Simulation summary

r2SCAN with HSE06's shift run on melt-quenched amorphous Hf₀.₇₄Al₀.₂₆O₁.₀₅₅N₀.₅₄₃ (remark: a learned potential made the glass) finished: calculated band gap energy by the Tauc method = 3.857 eV, refractive index n at λ = 633 nm = 2.261